Simulation summary

In experiments on Al2TiO5 (Cmcm), the Young's modulus is 17 GPa (ceramic) and the Poisson's ratio is 0.2. rigid-ion Morse (force field) predicts that pseudobrookite-type dialuminium titanium pentaoxide (remark: doubtful: it relaxed to a cell whose proportions differ from the given one's by over 8%) has a shear modulus (VRH average) of 86.97 GPa, a VRH Young's modulus of 225.6 GPa, a VRH Poisson's ratio of 0.297, a longitudinal wave speed cL in a polycrystal of 9.034 km s⁻¹, an aggregate shear-wave velocity VS of 4.854 km s⁻¹ and a Debye characteristic temperature from elastic data of 743.5 K.
PET-MAD-S 1.6 (machine-learned potential) predicts that K₂TaBr₆ [Fm3̄m] has a shear modulus (VRH average) of 7.45 GPa, a VRH Young's modulus of 19.17 GPa, a C11 of 20.87 GPa, a C12 of 12.08 GPa, a C44 of 10.60 GPa and a VRH Poisson's ratio of 0.287.
PET-MAD-S 1.6 (machine-learned potential) gives La₄ZnAg₅ [Amm2] a shear modulus (VRH average) of 16.55 GPa, a VRH Young's modulus of 44.97 GPa, a VRH Poisson's ratio of 0.358, a longitudinal wave speed cL in a polycrystal of 3.169 km s⁻¹, an aggregate shear-wave velocity VS of 1.490 km s⁻¹ and a Debye characteristic temperature from elastic data of 168.9 K.
MACE-MPA-0+D3(BJ) (machine-learned potential) gives Zn4InGaO7 [P63/mmc] a shear modulus (VRH average) of 46.61 GPa, a VRH Young's modulus of 126.2 GPa, a C11 of 208.4 GPa, a C12 of 122.5 GPa, a C13 of 99.79 GPa and a C33 of 235.9 GPa.